- KLa₂AgS₄ (Cmcm): r2SCAN+rVV10 shifted to the HSE06 gap refractive index at 589 nm (along a) 2.49, refractive index at 589 nm (along b) 2.42, refractive index at 589 nm (along c) 2.51